Computed values

1. zero-bias junction of FE Hf0.5Zr0.5O2(001) (Pca2_1) with O-terminated IrO2(100) on both sides, 10 cation planes thick, ordered alloy, rutile IrO2 strained to fit the film, abrupt single-domain model, polarization counted from cubic fluorite: r²SCAN+rVV10 (remark: not checked against measurements) second in-plane principal strain ε2 of the electrode lattice-matched to the film (tension positive) -4.7 %, maximum principal strain of the electrode matched to the film (tensile positive) -2.9 %